Calculated properties

PET-OMat-S (machine-learned potential) predicts that Pb2HfZrO6 (P4/mmm) (at 16 GPa) has a V/N of 13.3 Å³ per atom.
GGA-PBEsol predicts that FeCoPd (P3m1) (under uniaxial strain of +1% in the [0001] direction) has a density of states N(E) averaged over approximately EF ± 0.2 eV of 1.206 states/eV per atom, a Fermi velocity averaged over the Fermi surface of 2.437 10⁵ m/s, a spin polarization around the Fermi energy of -71.69 %, a largest single-site spin moment (m_max) of 2.688 Bohr magnetons, a strain energy of 0.828 meV atom⁻¹ and a uniaxial normal stress (compression negative) of 2.060 GPa.